Computed values

Within PET-MAD (a learned potential), O2 on a monolayer of Re on Os(0001) at -4.8% strain, with oxygen at 3/4 ML is found to have an E_a for O2 dissociation of 0.00 eV and an energy of dissociative adsorption of O2 of -6.62 eV.
oxygen on Fe(110) at -4% strain was studied in the mean of r2SCAN and BEEF-vdW, where its O adsorption energy at 1/4 ML coverage equals -3.30 eV, its ΔE_ads(O, 1/4 → 1/2 ML) equals -1.85 eV, its adsorption energy E_ads of the O added between 1/2 and 1 ML equals -1.02 eV, its adsorbate-induced work function change at 1/4 ML equals 0.24 eV and its swap energy of the two topmost layers of the oxygen-covered surface equals 0.00 eV atom⁻¹.
the Si-doped Cu Σ5(310) GB (tight-site substitution) was studied in r2SCAN (on a learned potential's structure, lead ang: 30, transmission mesh ang: 180), where its RA product equals 0.4188 fΩ m².
Within a tunnelling model on HSE06 (unrelaxed), the arsenic impurity occupying germanium site 3 in plane 5, surrounded by 3 Ge and 1 Si, at an amorphous Ti0.50(Si,Ge)0.50 contact on Si0.5Ge0.5 (sample 9) is found to have a log10 of the specific contact resistance in Ω cm² of -9.54.